Computed values

| crystal | case | functional | remark | result |
|---|---|---|---|---|
| amorphous In-Ga-Zn oxide (In:Ga:Zn = 4:2:3) | In atom (bonded to 5 O; to 6 O without the defect; 2.44 Å from the defect) at an O vacancy (charge 0; the missing O was bonded to 4 In; nearest metals In at 2.2 Å, In at 2.2 Å, In at 2.4 Å, In at 2.4 Å and In at 3.1 Å) | r2SCAN | such values missed their lab check, which had only other elements; a learned potential made the glass | ¹¹⁵In quadrupolar coupling constant C_Q 373 MHz; quadrupolar asymmetry parameter η_Q 0.09 |
| gaseous SiHF3 | name: trifluorosilane | binary-encounter-Bethe (BEB) theory on Hartree-Fock orbitals with an ωB97M-V threshold | not checked against measurements | electron-impact ionisation rate coefficient for Maxwellian electrons at kT = 2 eV 9.1e-18 m³/s; electron-impact ionisation rate coefficient for Maxwellian electrons at kT = 3 eV 1.7e-16 m³/s; electron-impact ionisation rate coefficient for Maxwellian electrons at kT = 5 eV 2.1e-15 m³/s; electron-impact ionisation rate coefficient for Maxwellian electrons at kT = 10 eV 1.9e-14 m³/s |